{"compound": "freestanding HfO2 membrane with (-101) faces and 8 cation layers, derived from the monoclinic P21/c polymorph", "system": "NH substituted for O on both faces, 1 per face per 35 Å² cell", "method": "PBEsol on r2SCAN+rVV10 geometries", "remark": "not checked against measurements; sensitive to the arrangement of H", "magnitude of the vacuum potential step across the slab [eV]": 0.00}
{"compound": "freestanding (010)-oriented ZrO2 thin film 6 cation layers thick, cut from the ferroelectric orthorhombic Pca2_1 phase", "system": "bulk P along [001], HCl surface density of 1 per 27 Å² on each of the two faces", "method": "LDA on r2SCAN+rVV10 geometries", "remark": "not checked against measurements; sensitive to the arrangement of H", "magnitude of the vacuum potential step across the slab [eV]": 0.00}
{"compound": "T-phase (P42/nmc) Hf0.5Zr0.5O2 (101) film with 5 layers of metal ions and vacuum on both sides", "system": "indexed with a = 3.6 Å, b = 3.6 Å, c = 5.2 Å, alternating Hf/Zr layers, coverage of 5 H2O per 45 Å² surface cell on each side", "method": "LDA on r2SCAN+rVV10 geometries", "remark": "not checked against measurements; some molecules are loosely bound and turn easily; sensitive to the arrangement of H", "magnitude of the vacuum potential step across the slab [eV]": 0.94}